Computed values

compound; functional; result
Σ7(213̄0) ruthenium bicrystal with both B and Zr at the interface; VASP (PBEsol); "interfacial energy of the grain boundary -0.426 J m-2; embrittlement energy 0.240 eV per solute; expansion normal to the grain boundary 0.983 Å"
Au Σ11(113) grain boundary co-doped with Hf and Pt; GGA-PBE; "interfacial energy of the grain boundary -0.124 J m-2; interfacial work of separation 1.77 J m-2; energy of segregation of the least tightly bound solute -0.421 eV; expansion normal to the grain boundary 0.968 Å"
Ru (101̄2) twin boundary doped with two B atoms; VASP (PBEsol); "interfacial energy of the grain boundary -0.478 J m-2; interfacial work of separation 5.62 J m-2; embrittlement energy 0.741 eV per solute"
Σ7(213̄0) titanium bicrystal with both F and Y at the interface; GGA-PBE; "interfacial energy of the grain boundary -0.297 J m-2; segregation energy E_seg -1.05 eV per solute; energy of segregation of the least tightly bound solute -0.966 eV; expansion normal to the grain boundary 1.13 Å"
Σ7(213̄0) zirconium bicrystal with both Cu and Ni at the interface; our DFT code (PBE); "interfacial energy of the grain boundary -0.500 J m-2; segregation energy E_seg -1.43 eV per solute; expansion normal to the grain boundary 0.508 Å"
Al Σ11(113) grain boundary co-doped with Pt and Y; GGA-PBE; "interfacial energy of the grain boundary -0.128 J m-2; interfacial work of separation 1.77 J m-2; segregation energy E_seg -0.392 eV per solute; energy of segregation of the least tightly bound solute -0.395 eV"
B-segregated Σ5(310) GB in Cu; our DFT code (PBE); "interfacial energy of the grain boundary -0.072 J m-2; interfacial work of separation 2.96 J m-2; energy of segregation of the least tightly bound solute -1.25 eV; expansion normal to the grain boundary 0.480 Å"
Y-segregated Σ5(310) GB in Al; VASP (PBEsol); "interfacial energy of the grain boundary -0.276 J m-2; interfacial work of separation 2.23 J m-2; segregation energy E_seg -1.34 eV per solute; energy of segregation of the least tightly bound solute -1.34 eV"
Y-segregated Σ5(310) GB in Ir; our DFT code (PBE); "interfacial energy of the grain boundary -0.367 J m-2; segregation energy E_seg -2.84 eV per solute; energy of segregation of the least tightly bound solute -2.84 eV; expansion normal to the grain boundary 1.18 Å"
Σ5(210) GB in Al with two Cu solutes; our DFT code (PBE); "interfacial energy of the grain boundary 0.033 J m-2; segregation energy E_seg -0.553 eV per solute; expansion normal to the grain boundary 0.745 Å"
Ta-segregated Σ5(310) GB in Co; GGA-PBE; "interfacial energy of the grain boundary 0.340 J m-2; segregation energy E_seg -1.12 eV per solute; embrittlement energy -0.921 eV per solute; energy of segregation of the least tightly bound solute -1.12 eV"
Σ = 5 (210) CSL boundary in Fe with B and Hf segregants; VASP (PBEsol); "interfacial energy of the grain boundary -1.96 J m-2; segregation energy E_seg -2.05 eV per solute; expansion normal to the grain boundary 1.21 Å"